Tl₂MgV₃F₁₂ (C2/m); HSE; calculated electronic band gap: 0.00 eV
CsRhNpS₃ (P2₁/m); HSE; calculated electronic band gap: 0.00 eV
Cr₂(PO₄)Br (P2₁/c); r²SCAN+U; calculated electronic band gap: 1.95 eV
CaMg14TiO16 (P4/mmm); HSE; calculated electronic band gap: 1.64 eV
monoclinic gallium(III) sulfide; GW (G0W0@r²SCAN); calculated electronic band gap: 3.37 eV; vs measured: band gap = 3.2 eV
RaPb₂As₂ (R3̄m); r²SCAN+rVV10; calculated electronic band gap: 0.07 eV
Mg₂Au₈Sn (Immm); HSE; calculated electronic band gap: 0.00 eV
MnTiSe₃ (P2₁/m); HSE; calculated electronic band gap: 0.94 eV
Ta3W2Mo (P4/mmm); r²SCAN; calculated electronic band gap: 0.00 eV
AgNpI₆ (C2/m); HSE; calculated electronic band gap: 0.45 eV
Sr₂RhZn (Amm2); r²SCAN; calculated electronic band gap: 0.00 eV
Sr₃IrO₆ (P2₁/c); HSE; calculated electronic band gap: 1.96 eV
FrEuBi (P4/nmm); HSE; calculated electronic band gap: 0.99 eV
AgZn2Ga8 (C2/m); r²SCAN; calculated electronic band gap: 0.00 eV
C₁₀H₆BrN₃S (P1̄); r²SCAN+rVV10; calculated electronic band gap: 2.50 eV
(NH₄)₂NbCl₆ (Fm3̄m); HSE; calculated electronic band gap: 1.44 eV
Mn(H₂PO₄)₂·2H₂O (P2₁/c); HSE; calculated electronic band gap: 5.78 eV
UOS (P4/nmm); HSE; calculated electronic band gap: 0.89 eV
Y₄Cu₃O₄S₄ (I4̄2m); r²SCAN; calculated electronic band gap: 0.00 eV
Cd4CrPaO8 (R3m); HSE; calculated electronic band gap: 2.29 eV
Rb₂ScPaS₄ (P2/m); HSE; calculated electronic band gap: 0.00 eV
Sc₃Se₂ (R3̄m); HSE; calculated electronic band gap: 0.00 eV
KYCl₄ (P2/c); HSE; calculated electronic band gap: 6.18 eV
K₄Na₂SbAs (P6̄m2); HSE; calculated electronic band gap: 0.81 eV
SiH₂SeS (P1); HSE; calculated electronic band gap: 1.61 eV
RbBaPSe4 (P21/m); HSE; calculated electronic band gap: 2.33 eV
C₂₄H₂₈O₁₁S₂ (C2); HSE; calculated electronic band gap: 5.13 eV
Sn₂TeS₃ (C2/m); HSE; calculated electronic band gap: 1.06 eV
K₂Mg₂AsP (P4mm); r²SCAN+rVV10; calculated electronic band gap: 2.04 eV
Sr₂RhIr₃ (R3̄m); HSE; calculated electronic band gap: 0.00 eV
In2Sn2S3 (C2/c); HSE; calculated electronic band gap: 0.00 eV
Y₃ZrS₆ (R3̄); HSE; calculated electronic band gap: 0.55 eV